First-principles data

strained cells' stresses (r2SCAN+rVV10) predicts that orthorhombic cadmium diarsenide (space group Aea2, #41) (temperature: 300, bands: hse06, carriers: holes, doping: 19) has a longitudinal elastic constant cl (input to AMSET) of 82 GPa.
strained cells' stresses (r2SCAN) predicts that monoclinic Cu2AgSnP7 (space group P21/m, #11) (temperature: 600, bands: hse06, carriers: electrons, doping: 19) has a longitudinal elastic constant cl (input to AMSET) of 139 GPa.
strained cells' stresses (r2SCAN+U) predicts that Ra2CaWO6 (space group Fm-3m) (temperature: 900, bands: hse06, carriers: electrons, doping: 19) has a longitudinal elastic constant cl (input to AMSET) of 213 GPa.
strained cells' stresses (r2SCAN+rVV10) gives rhombohedral BiInGe2Te6 (space group R3, #146) (temperature: 900, bands: hse06, carriers: electrons, doping: 19) a longitudinal elastic constant cl (input to AMSET) of 44 GPa.
strained cells' stresses (r2SCAN) predicts that monoclinic ordered W0.5Mo0.5O3 (space group Pc, #7) (temperature: 900, bands: hse06, carriers: electrons, doping: 19) has a longitudinal elastic constant cl (input to AMSET) of 97 GPa.
strained cells' stresses (r2SCAN+rVV10) predicts that hexagonal Cs2KBi (space group P63/mmc, #194) (temperature: 600, bands: hse06, carriers: holes, doping: 19) has a longitudinal elastic constant cl (input to AMSET) of 19 GPa.
strained cells' stresses (r2SCAN) predicts that tetragonal AgThNTe (space group P4/nmm, #129) (temperature: 600, bands: hse06, carriers: holes, doping: 19) has a longitudinal elastic constant cl (input to AMSET) of 131 GPa.
strained cells' stresses (r2SCAN) predicts that hexagonal zirconium diiodide (space group P63/mmc, #194) (temperature: 900, bands: hse06, carriers: holes, doping: 19) has a longitudinal elastic constant cl (input to AMSET) of 39 GPa.
strained cells' stresses (r2SCAN+rVV10) predicts that BiSbTe3 (space group P21/m) (temperature: 600, bands: hse06, carriers: holes, doping: 19) has a longitudinal elastic constant cl (input to AMSET) of 54 GPa.
strained cells' stresses (r2SCAN+U) predicts that tetragonal Cu2HgO2 (space group P41212, #92) (temperature: 600, bands: hse06, carriers: holes, doping: 19) has a longitudinal elastic constant cl (input to AMSET) of 78 GPa.
strained cells' stresses (r2SCAN+rVV10) gives rhombohedral CdInAsS (space group R3m, #160) a longitudinal elastic constant cl (input to AMSET) of 91 GPa.
strained cells' stresses (r2SCAN+rVV10) gives rhombohedral Mg5SiSb2 (space group R-3m, #166) (temperature: 300, bands: hse06, carriers: electrons, doping: 19) a longitudinal elastic constant cl (input to AMSET) of 90 GPa.